Calculated properties

| formula | space group | system | functional | remark | substitution energy E_sub [eV] |
|---|---|---|---|---|---|
| h-ScN | P63/mmc | C substituting for N, 1 in 16 | DFT (PBE) | - | 4.0 |
| ordered W0.5Mo0.5SeTe | P-6m2 | S incorporated on the Se sublattice, 1 in 8 | rev-vdW-DF2 | - | -0.5 |
| Nb2CSn MAX phase | - | P incorporated on the C sublattice, 1 in 8 | BLYP | doubtful: it includes the strain energy of another functional's geometry | 0.8 |
| Ce2ZrS6 | P-3m1 | La incorporated on the Ce sublattice, 1 in 8 | MACE-MPA-0+D3(BJ) (machine-learned potential) | - | -0.1 |
| Li16Nb2N8O | R-3 | S incorporated on the N sublattice (site 1 of 2), 1 in 8 | DFT (PBE) | - | 1.0 |
| WGeSi | I4mm | Sb incorporated on the Si sublattice, 1 in 9 | PET-OMat-S (machine-learned potential) | - | 2.1 |
| Zn6S5Se | P3m1 | Ga substituting for Zn (site 4 of 6), 1 in 18 | MACE-MPA-0+D3(BJ) (machine-learned potential) | - | 0.5 |
| Sc2InGa3N6 | Pm | Sn substituting for Ga (site 3 of 3), 1 in 6 | PET-MAD-S 1.6+D3(BJ) (machine-learned potential) | - | 0.7 |
| MgCdHgS3 | P3m1 | In incorporated on the Hg sublattice, 1 in 4 | DFT (PBEsol) | - | -0.2 |
| AlBSb2 | R3m | Si substituting for B, 1 in 7 | DFT (PBEsol) | - | -0.6 |
| HfZrGe2S2 | P4mm | Br substituting for S (next to 4 Hf and 1 Zr), 1 in 8 | r2SCAN meta-GGA | - | 1.8 |
| ordered W0.5Mo0.5Se2 | P-6m2 | Nb incorporated on the Mo sublattice, under -1.2% of biaxial strain in the (0001) plane, 1 in 4 | PBE+D3(BJ) | - | -0.3 |
| NiAl | R-3m | Co incorporated on the Ni sublattice, 1 in 16 | PBE+rVV10L | doubtful: it includes the strain energy of another functional's geometry | 0.4 |
| Hf2Mn | Fd-3m | Co incorporated on the Mn sublattice, 1 in 8 | SevenNet-l3i5 (machine-learned potential) | - | -0.3 |
| ordered In0.4Ga0.4Al0.2As | Cm | Hg incorporated on the In sublattice (site 1 of 2), 1 in 6 | PBE+D3(BJ) | doubtful: it includes the strain energy of another functional's geometry | 1.2 |
| MgTiTa2O8 | P2 | Nb incorporated on the Ta sublattice (6-fold site), 1 in 4 | DFT (PBEsol) | - | 0.7 |